Calculated properties

Crystal, Case, Functional, Remark, Result
Pca2_1 ZrO2 (011) slab in vacuum (6 cation layers), "P along c, adsorption of 1 OH⁻ on the P+ surface and 1 H⁺ on the P− surface per 38 Å²", LDA on r²SCAN+rVV10 geometries, not checked against measurements; sensitive to the arrangement of H, vacuum level difference between the polar faces (positive minus negative) 0.86 eV
Pca2_1 Hf0.5Zr0.5O2 (011) slab in vacuum (8 cation layers), "polar axis c, Hf and Zr in alternate planes, at +1.5% biaxial strain, with 1 × (OH⁻ added on the positive face and H⁺ added on the negative face) per 39 Å² cell", HSE06 on r²SCAN+rVV10 geometries, not checked against measurements; sensitive to the arrangement of H, vacuum level difference between the polar faces (positive minus negative) 1.63 eV
a free-standing (101) film of 8 cation layers cut from polar orthorhombic (Pca21) HfO2, "polar axis c, with 1 × (OH⁻ added on the positive face and H⁺ added on the negative face) per 36 Å² cell", HSE06 on r²SCAN+rVV10 geometries, not checked against measurements; sensitive to the arrangement of H, "vacuum level difference between the polar faces (positive minus negative) 0.28 eV; change in ionization potential relative to the bare film (from the bulk VBM, averaged over both surfaces) -0.55 eV"
substrate-free film of 7 cation layers cut parallel to (0001) from a wurtzite-type ZnO crystal (P63mc), bare surfaces, PBEsol on r²SCAN+rVV10 geometries, "not checked against measurements; unsure, as the film's gap is nearly or fully closed in r2SCAN+rVV10", vacuum level difference between the polar faces (positive minus negative) -3.73 eV